Simulation summary

Calculations on tetragonal RhCu2Al (I4/mmm, no. 139) with MACE-MPA-0 (machine-learned potential) yield a V/N of 13 Å³/atom.
With MACE-MPA-0 (machine-learned potential), we obtain for α-SrUO4 a V/N of 14 Å³/atom.
With r²SCAN, we obtain for tetragonal Sr4Sb2O (I4mm, no. 107) (+1% uniaxial strain along [001]) a V/N of 31 Å³/atom.
Calculations on zinc-blende CoN with HISS yield a V/N of 9 Å³/atom.
Calculations on trigonal InGaTe (P3m1, no. 156) (+2% uniaxial strain along [0001]) with HSE06 yield a V/N of 28 Å³/atom.
With SevenNet-0 (machine-learned potential), we obtain for tetragonal YNiP2 (I-4m2, no. 119) a V/N of 17 Å³/atom.
Calculations on orthorhombic ordered Hf0.5Ti0.5B2 (Immm, no. 71) with optB86b-vdW yield a V/N of 9 Å³/atom.
Calculations on tetragonal Pt2CuIn (I4/mmm, no. 139) with AM05 yield a V/N of 15 Å³/atom.